Calculated properties

crystal  symmetry  system  functional  remark  result
Ru2CaP2  I4/mmm  on the lattice of LaRu2P2  PBEsol  -  average nearest-neighbor distance 2.493 Å; average Ca-site bond length (16 nearest neighbors) 3.265 Å
InRh2Ti  Fm-3m  on the lattice of TiCu2In  PBEsol  -  average nearest-neighbor distance 2.670 Å; average Rh-site bond length (8 nearest neighbors) 2.670 Å
body-centered tetragonal In  -  +1.2% uniaxial strain along [100]  PBEsol  doubtful: the k-mesh, or the interpolation on it, may be too coarse  average nearest-neighbor distance 3.276 Å; mean strain normal to the load axis -0.600 %
NaPCO  R3m  -  PBEsol  doubtful  average nearest-neighbor distance 1.667 Å; lattice parameter along the a axis 4.233 Å; c 16.04 Å
Rb2Sb2Al2O7  P-3m1  on the lattice of K2Sb2Al2O7  PBEsol  -  average nearest-neighbor distance 1.966 Å; average Rb-site bond length (9 nearest neighbors) 2.971 Å
Mo2TaC2N  P-3m1  on the lattice of Hf2TaC2N  PBEsol  -  average nearest-neighbor distance 2.230 Å; average Mo-site bond length (6 nearest neighbors) 2.257 Å
NaCl-type InTe  -  -3% biaxial strain in the (111) plane, other dimensions held  PBEsol  -  average nearest-neighbor distance 3.018 Å; shortest bond length from In to its first coordination sphere 3.018 Å; longest In bond length in the first coordination shell 3.018 Å
Nb2BAs  P63/mmc  on the lattice of Nb2CAs  PBEsol  -  average nearest-neighbor distance 2.340 Å; average B-site bond length (6 nearest neighbors) 2.252 Å
CuLuS2  P3m1  on the lattice of ScCuS2  PBEsol  -  average nearest-neighbor distance 2.310 Å; average Lu-site bond length (6 nearest neighbors) 2.617 Å
CuZn  Pmma  on the lattice of AlCu  PBEsol  -  average nearest-neighbor distance 2.579 Å; average Zn-site bond length (12 nearest neighbors) 2.643 Å
L11 PtCu  R-3m  +4.5% uniaxial strain along [0001], other dimensions held  PBEsol  -  average nearest-neighbor distance 2.705 Å; shortest bond length from Cu to its first coordination sphere 2.705 Å; longest Cu bond length in the first coordination shell 2.707 Å
AsAlNSb  R3m  on the lattice of InAlNSb  r2SCAN  -  average nearest-neighbor distance 2.177 Å; average As-site bond length (3 nearest neighbors) 2.278 Å
BaGe  Cmcm  on the lattice of BaSi  PBEsol  -  average nearest-neighbor distance 2.947 Å; average Ge-site bond length (2 nearest neighbors) 2.557 Å
Rh2Lu  Fd-3m  on the lattice of LuNi2  PBEsol  -  average nearest-neighbor distance 2.606 Å; average Rh-site bond length (6 nearest neighbors) 2.464 Å
Mg2Si  Fm-3m  +3% uniaxial strain along [111], other dimensions held  PBEsol  -  average nearest-neighbor distance 2.750 Å; shortest bond length from Mg to its first coordination sphere 2.750 Å; longest Mg bond length in the first coordination shell 2.815 Å
HfZr2C3  P-3m1  on the lattice of Zr2TiC3  PBEsol  -  average nearest-neighbor distance 2.273 Å; average Hf-site bond length (6 nearest neighbors) 2.263 Å
B2 AlRu  -  +2.4% biaxial strain in the (001) plane, other dimensions held  PBEsol  -  average nearest-neighbor distance 2.619 Å; shortest bond length from Al to its first coordination sphere 2.619 Å; longest Al bond length in the first coordination shell 2.619 Å
GaSb-I  -  +1.5% biaxial strain in the (110) plane, other dimensions held  PBEsol  -  average nearest-neighbor distance 2.667 Å; shortest bond length from Sb to its first coordination sphere 2.667 Å; longest Sb bond length in the first coordination shell 2.677 Å
Al3Zr  Pm-3m  on the lattice of ZrIr3  PBEsol  -  average nearest-neighbor distance 2.783 Å; average Al-site bond length (12 nearest neighbors) 2.783 Å
TiRu  Pm-3m  on the lattice of RuAl  PBEsol  -  average nearest-neighbor distance 2.577 Å; average Ti-site bond length (8 nearest neighbors) 2.577 Å
AuCs  Pm-3m  +1% biaxial strain in the (001) plane, other dimensions held  PBEsol  -  average nearest-neighbor distance 3.616 Å; shortest bond length from Cs to its first coordination sphere 3.616 Å; longest Cs bond length in the first coordination shell 3.616 Å
ZnS  F-43m  on the lattice of ZnSe  PBEsol  -  average nearest-neighbor distance 2.438 Å; average S-site bond length (4 nearest neighbors) 2.438 Å
AlGa2As3  I-4m2  on the lattice of In2AlAs3  PBEsol  -  average nearest-neighbor distance 2.574 Å; average Ga-site bond length (4 nearest neighbors) 2.577 Å
CaTl3  Pm-3m  on the lattice of LaTl3  PBEsol  -  average nearest-neighbor distance 3.388 Å; average Ca-site bond length (12 nearest neighbors) 3.388 Å